Computed values

HSE06 gives a Ge dangling bond with three Ge back-bonds in the near-interface region of Ge(111) covered by GeO2 (depth in Ge = 0.8 Å, relative to interface 2) (remark: one site in one model; this method failed its lab check on Si and SiC) an effective Hubbard correlation energy U of the defect at charge 0 of 0.36 eV.
HSE06 predicts that an H interstitial near the Al2O3/In0.5Ga0.5As(110) interface (8.0 Å into the In0.5Ga0.5As from interface 2, the lower (110) face of In0.5Ga0.5As against Al2O3, bonded to 1 As at charge +1, bonded to 1 Ga at charge -1) (remark: one site in one model; this method missed its lab check) has an effective Hubbard correlation energy U of the defect at charge 0 of -0.74 eV.
HSE06 gives near-interface N_O in an a-SiO2/a-InGaZnO4 stack (within a-SiO2, 5.5 Å beyond interface 1, first shell of 2 Si) (remark: one site in one model; includes a wider rearrangement of the stack; not converged with the cell's size; an unsure charge correction; this method missed its lab check) an effective Hubbard correlation energy U of the defect at charge +4 of -0.15 eV, an effective Hubbard correlation energy U of the defect at charge +3 of 0.85 eV and an effective Hubbard correlation energy U of the defect at charge +2 of 0.50 eV.
HISS predicts that oxygen interstitial (O_i) in amorphous In-Ga oxide with In:Ga = 1:5 (at a site where it relaxes in charge state 0 to a peroxide ion, with O–Ga bonds of 1.97 and 2.01 Å on one O and 1.92 and 2.02 Å on the other) (remark: a learned potential made the glass; not checked against measurements, and a related check on crystals missed; a single hole may be bound too weakly; one site in one model; includes a lasting rearrangement of the glass; a lower form of another sort isn't counted) has an effective correlation energy U of -2.20 eV.
r²SCAN gives C on Si's site near the interface of nitrided SiO2 on the polar faces of 4H-SiC (0.7 Å into the 4H-SiC from interface 1, the Si face, (0001), of 4H-SiC against nitrided SiO2, at a site bonded to 3 C + 1 N) (remark: one site in one model; the same calculation in HSE06 missed its lab check) an effective Hubbard correlation energy U of the defect at charge 0 of 2.36 eV and an effective Hubbard correlation energy U of the defect at charge -1 of 0.30 eV.
r²SCAN gives C on Hf's site near the interface of amorphous HfO2 on amorphous SiO2 (0.1 Å into the amorphous SiO2 from interface 2, at a site bonded to 7 O) (remark: one site in one model; includes a wider rearrangement of the stack; not converged with the cell's size; the same calculation in HSE06 missed its lab check) an effective Hubbard correlation energy U of the defect at charge 0 of 3.88 eV, an effective Hubbard correlation energy U of the defect at charge -1 of -2.02 eV, an effective Hubbard correlation energy U of the defect at charge -2 of 2.40 eV and an effective Hubbard correlation energy U of the defect at charge -3 of -0.88 eV.
HISS predicts that oxygen vacancy (V_O) close to the interface between amorphous La2O3 and amorphous SiO2 (within a-La2O3, 5.8 Å beyond interface 2, first shell of 3 La) (remark: one site in one model; a lower structure may be missing; the same calculation in HSE06 missed its lab check) has an effective Hubbard correlation energy U of the defect at charge +1 of 0.41 eV.
r²SCAN gives V_O near the orthorhombic HfO2(100)/amorphous Al2O3 interface (within a-Al2O3, 1.3 Å beyond interface 1, first shell of 3 Al) (remark: one site in one model; includes a wider rearrangement of the stack; not converged with the cell's size; a lower structure may be missing; the same calculation in HSE06 missed its lab check) an effective Hubbard correlation energy U of the defect at charge +1 of -1.00 eV.